With r²SCAN, we obtain for InAs (F-43m) with Sb on 1.56% of the As sites (2.8×10²⁰ cm⁻³) (periodic array of neutral dopants, at the undoped r2SCAN+rVV10 lattice, site symmetry -43m) (remark: not checked against measurements) a mean nearest-neighbor distance of Sb of 2.767 Å, a displacement of Sb from the lattice site of 0.00 Å and a mean nearest-neighbor distance of the replaced atom in the undoped host of 2.634 Å.